formula; system; theory; shortest bond from adsorbate F to surface Zr [Å]; largest change in C-F bond length on adsorption [Å]; largest change in C-H bond length on adsorption [Å]
CHF3 on clean monoclinic ZrO2(-111); coverage 0.75 × 10¹⁴ cm⁻², molecular state; r2SCAN+rVV10; 2.54; 0.035; 0.004